Computed values

Task: estimate the HSE06 result for a Li substitutional on Au (Li_Au) in CaY2Au2CuIn3 in Cm, no. 8 (substituted fraction x = 1/6).
Answer: substitution energy 1.52 eV

Task: estimate the MACE-MPA-0 (machine-learned potential) result for an O substitutional on B (O_B) (6-fold site) in Ru2B3 in P63/mmc, no. 194 (substituted fraction x = 1/24).
Answer: substitution energy 1.01 eV

Q: What does HSE06 give for an In substitutional on Si (In_Si) (6-fold site) in HfGe2Si3N8 in C2/m, no. 12 (substituted fraction x = 1/6) (remark: doubtful: it includes the strain energy of another functional's geometry)?
A: The substitution energy is 4.98 eV.

Q: What does SevenNet-0+D3(BJ) (machine-learned potential) give for a Si substitutional on Ga (Si_Ga) (site 6 of 7) in Ga7AlP2As6 in R3m, no. 160 (substituted fraction x = 1/21)?
A: The substitution energy is 0.55 eV.

Q: What does BEEF-vdW give for an Au substitutional on Ag (Au_Ag) in Ag2HgSnSe2Te2 in C2, no. 5 (substituted fraction x = 1/8) (remark: doubtful: it includes the strain energy of another functional's geometry)?
A: The substitution energy is 0.32 eV.

Task: estimate the vdW-DF-C09 result for a Lu substitutional on Au (Lu_Au) in A15 V3Au (substituted fraction x = 1/8) (remark: doubtful: it includes the strain energy of another functional's geometry).
Answer: substitution energy 1.90 eV

Q: What does HSE06 give for a Sn substitutional on Al (Sn_Al) (5-fold site) in Ba2In5Al3 in C222, no. 21 (substituted fraction x = 1/9)?
A: The substitution energy is -0.06 eV.

Q: What does SevenNet-l3i5 (machine-learned potential) give for S substituting for Se (next to 3 In and 1 Mg) in MgMnIn4Se8 in R3m (1 in 16) (remark: not the ground state)?
A: The substitution energy is -0.12 eV.